Ge3Si2C in P3m1, +1% biaxial strain in the (10-10) plane
functional: PBEsol
calculated energy gap: 0.00 eV

Y4InTe2S in I4/mmm
functional: PBEsol
density of states within about 0.2 eV of the Fermi energy: 0.320 states/eV per atom

PbRhF6 in R-3m, at the lattice parameters of BaRhF6
functional: TM
density of states within about 0.2 eV of the Fermi energy: 0.717 states/eV per atom
electron spin polarization in an energy window around EF: -97.09 %
largest on-site spin moment: 0.647 μ_B

In2Al4As5Sb in P3m1, at 2 GPa
functional: HSE06
a: 4.130 Å
c: 20.27 Å
theoretical density: 4.624 g/cc
mean nearest-neighbor separation: 2.483 Å
smallest first-neighbour distance of aluminum: 2.425 Å
longest Al bond length in the first coordination shell: 2.582 Å